Simulation summary

| crystal | case | functional | remark | distance from N to the nearest host atom [Å] | coordination number of N |
|---|---|---|---|---|---|
| additional N atom in a-W<sub>2</sub>C | energetically preferred site, mean of the cells | r2SCAN | a most stable site has a host atom moved to another place, and a lower one may have been missed; a learned potential made the glass | 2.02 | 5 |